Computed values

formula, symmetry, system, theory, remark, isotropic ¹⁷⁷Hf hyperfine coupling a [MHz], axial ¹⁷⁷Hf hyperfine coupling b (A∥ = a + 2b) [MHz]
monoclinic HfO2, P21/c, "La on Hf's site next to a vacancy of O, charge 0, spin 1/2, on the O site with 3 Hf at a mean 2.08 Å, about C1 symmetry, nucleus: Hf with 6 O at 2.01 to 2.24 Å, 3.57 Å from the atom with the most spin", DD-PBE0 on HSE06 geometries, "hardly checked against measurements for such a metal; the orbital term is left out, and may be large; the isotropic part lacks core polarization", 110, 13.0